Simulation summary

ZnInAlTe4 (I-4, #82), absolute temperature 600 K / r2SCAN+rVV10 / lattice thermal conductivity (kL) 2.2 W/m·K / isotope-pure lattice thermal conductivity (LTC) 2.2 W/m·K / lattice thermal conductivity at a grain size of 100 nm 1.5 W/m·K / thermal diffusivity of the lattice 1.7 mm²/s / ρc_v 1.28 MJ/(m³ K) / anharmonic phonon linewidth as a percentage of phonon frequency (weighted by heat capacity) 2.6
Cd2ZnS3 (Imm2), at 300 K / r²SCAN / lattice contribution to the thermal conductivity parallel to a 11 W/m·K / b-axis lattice thermal conductivity 9.2 W/m·K / lattice part of the thermal conductivity along c 10 W/m·K
AgRu2(P2O7)2 (P-1), at 600 K / r²SCAN / lattice contribution to the thermal conductivity parallel to a 1.5 W/m·K / b-axis lattice thermal conductivity 1.3 W/m·K / lattice part of the thermal conductivity along c 1.1 W/m·K
CrUO4 (Pbcn, #60), absolute temperature 300 K / r2SCAN+U / lattice contribution to the thermal conductivity parallel to a 13 W/m·K / b-axis lattice thermal conductivity 7.3 W/m·K / lattice part of the thermal conductivity along c 12 W/m·K
Ba3Sb2P (P-62m, #189), absolute temperature 300 K / r2SCAN+rVV10 / lattice contribution to the thermal conductivity parallel to a 1.7 W/m·K / b-axis lattice thermal conductivity 1.7 W/m·K / lattice part of the thermal conductivity along c 2.2 W/m·K
K4HgP2 (R-3m, #166), absolute temperature 300 K / r2SCAN+rVV10 / lattice thermal conductivity (kL) 1.5 W/m·K / isotope-pure lattice thermal conductivity (LTC) 1.5 W/m·K / lattice thermal conductivity at a grain size of 100 nm 1.0 W/m·K / thermal diffusivity of the lattice 1.3 mm²/s / ρc_v 1.14 MJ/(m³ K) / anharmonic phonon linewidth as a percentage of phonon frequency (weighted by heat capacity) 3.8
Zn2SiF8 (C2/m, #12), absolute temperature 300 K / r²SCAN / lattice thermal conductivity (kL) 4.0 W/m·K / isotope-pure lattice thermal conductivity (LTC) 4.0 W/m·K / lattice thermal conductivity at a grain size of 100 nm 3.1 W/m·K / thermal diffusivity of the lattice 1.3 mm²/s / ρc_v 3.02 MJ/(m³ K) / anharmonic phonon linewidth as a percentage of phonon frequency (weighted by heat capacity) 4.4
CaMgZnF6 (P-31c, #163), absolute temperature 300 K / r²SCAN / lattice thermal conductivity (kL) 5.4 W/m·K / isotope-pure lattice thermal conductivity (LTC) 5.4 W/m·K / lattice thermal conductivity at a grain size of 100 nm 4.1 W/m·K / thermal diffusivity of the lattice 2.0 mm²/s / ρc_v 2.77 MJ/(m³ K) / anharmonic phonon linewidth as a percentage of phonon frequency (weighted by heat capacity) 2.3
Ag2InGaO4 (P-3m1, #164), absolute temperature 300 K / r²SCAN / lattice contribution to the thermal conductivity parallel to a 11 W/m·K / b-axis lattice thermal conductivity 11 W/m·K / lattice part of the thermal conductivity along c 17 W/m·K
Na2Cu3Ge4O12 (P-1, #2), absolute temperature 600 K / r²SCAN / lattice thermal conductivity (kL) 1.8 W/m·K / isotope-pure lattice thermal conductivity (LTC) 1.8 W/m·K / lattice thermal conductivity at a grain size of 100 nm 1.6 W/m·K / thermal diffusivity of the lattice 0.58 mm²/s / ρc_v 3.10 MJ/(m³ K) / anharmonic phonon linewidth as a percentage of phonon frequency (weighted by heat capacity) 6.7
LiBO2 (I-42d, #122), absolute temperature 300 K / r²SCAN / lattice contribution to the thermal conductivity parallel to a 35 W/m·K / b-axis lattice thermal conductivity 35 W/m·K / lattice part of the thermal conductivity along c 38 W/m·K
CoMnWO6 (P-31c, #163), absolute temperature 600 K / r2SCAN+U / lattice contribution to the thermal conductivity parallel to a 4.0 W/m·K / b-axis lattice thermal conductivity 4.0 W/m·K / lattice part of the thermal conductivity along c 2.8 W/m·K
Al2CrS4 (I-4, #82), absolute temperature 300 K / r²SCAN / lattice thermal conductivity (kL) 6.6 W/m·K / isotope-pure lattice thermal conductivity (LTC) 6.7 W/m·K / lattice thermal conductivity at a grain size of 100 nm 3.8 W/m·K / thermal diffusivity of the lattice 4.1 mm²/s / ρc_v 1.62 MJ/(m³ K) / anharmonic phonon linewidth as a percentage of phonon frequency (weighted by heat capacity) 1.3
GdMoN3 (C2/c, #15), absolute temperature 600 K / r²SCAN / lattice contribution to the thermal conductivity parallel to a 2.2 W/m·K / b-axis lattice thermal conductivity 1.9 W/m·K / lattice part of the thermal conductivity along c 3.4 W/m·K
BaGd2NiO5 (Immm, #71), absolute temperature 300 K / r2SCAN+U / lattice thermal conductivity (kL) 2.9 W/m·K / isotope-pure lattice thermal conductivity (LTC) 2.9 W/m·K / lattice thermal conductivity at a grain size of 100 nm 2.4 W/m·K / thermal diffusivity of the lattice 1.2 mm²/s / ρc_v 2.49 MJ/(m³ K) / anharmonic phonon linewidth as a percentage of phonon frequency (weighted by heat capacity) 5.1
NaEr(PO4)F (C2/m, #12), absolute temperature 300 K / r²SCAN / lattice thermal conductivity (kL) 2.0 W/m·K / isotope-pure lattice thermal conductivity (LTC) 2.0 W/m·K / lattice thermal conductivity at a grain size of 100 nm 1.7 W/m·K / thermal diffusivity of the lattice 0.78 mm²/s / ρc_v 2.57 MJ/(m³ K) / anharmonic phonon linewidth as a percentage of phonon frequency (weighted by heat capacity) 4.8
Ba4Mn2O7 (Cmce, #64), absolute temperature 300 K / r2SCAN+U / lattice thermal conductivity (kL) 4.9 W/m·K / isotope-pure lattice thermal conductivity (LTC) 4.9 W/m·K / lattice thermal conductivity at a grain size of 100 nm 3.1 W/m·K / thermal diffusivity of the lattice 2.3 mm²/s / ρc_v 2.17 MJ/(m³ K) / anharmonic phonon linewidth as a percentage of phonon frequency (weighted by heat capacity) 2.1
Sr3Mn2O6 (I4/mmm), at 600 K / r2SCAN+U / lattice thermal conductivity (kL) 3.0 W/m·K / isotope-pure lattice thermal conductivity (LTC) 3.0 W/m·K / lattice thermal conductivity at a grain size of 100 nm 2.5 W/m·K / thermal diffusivity of the lattice 1.0 mm²/s / ρc_v 2.92 MJ/(m³ K) / anharmonic phonon linewidth as a percentage of phonon frequency (weighted by heat capacity) 5.1
BaIn2P2 (P21/m, #11), absolute temperature 600 K / r2SCAN+rVV10 / lattice contribution to the thermal conductivity parallel to a 1.3 W/m·K / b-axis lattice thermal conductivity 2.3 W/m·K / lattice part of the thermal conductivity along c 0.94 W/m·K
KFeSe2 (C2/c, #15), absolute temperature 300 K / r2SCAN+rVV10 / lattice thermal conductivity (kL) 1.2 W/m·K / isotope-pure lattice thermal conductivity (LTC) 1.2 W/m·K / lattice thermal conductivity at a grain size of 100 nm 1.0 W/m·K / thermal diffusivity of the lattice 0.83 mm²/s / ρc_v 1.46 MJ/(m³ K) / anharmonic phonon linewidth as a percentage of phonon frequency (weighted by heat capacity) 3.3
Zr2N2S (P63/mmc, #194), absolute temperature 600 K / r²SCAN / lattice thermal conductivity (kL) 8.9 W/m·K / isotope-pure lattice thermal conductivity (LTC) 9.1 W/m·K / lattice thermal conductivity at a grain size of 100 nm 6.6 W/m·K / thermal diffusivity of the lattice 3.4 mm²/s / ρc_v 2.65 MJ/(m³ K) / anharmonic phonon linewidth as a percentage of phonon frequency (weighted by heat capacity) 1.9
Ba2RhNbO6 (Fm-3m, #225), absolute temperature 300 K / r²SCAN / lattice thermal conductivity (kL) 10 W/m·K / isotope-pure lattice thermal conductivity (LTC) 10 W/m·K / lattice thermal conductivity at a grain size of 100 nm 6.6 W/m·K / thermal diffusivity of the lattice 4.1 mm²/s / ρc_v 2.50 MJ/(m³ K) / anharmonic phonon linewidth as a percentage of phonon frequency (weighted by heat capacity) 1.5
LiAlAs2O7 (C2, #5), absolute temperature 300 K / r²SCAN / lattice contribution to the thermal conductivity parallel to a 5.0 W/m·K / b-axis lattice thermal conductivity 4.5 W/m·K / lattice part of the thermal conductivity along c 6.0 W/m·K
Fe(TeO3)F (P21/c, #14), absolute temperature 600 K / r2SCAN+U / lattice thermal conductivity (kL) 2.6 W/m·K / isotope-pure lattice thermal conductivity (LTC) 2.6 W/m·K / lattice thermal conductivity at a grain size of 100 nm 2.1 W/m·K / thermal diffusivity of the lattice 0.91 mm²/s / ρc_v 2.87 MJ/(m³ K) / anharmonic phonon linewidth as a percentage of phonon frequency (weighted by heat capacity) 4.3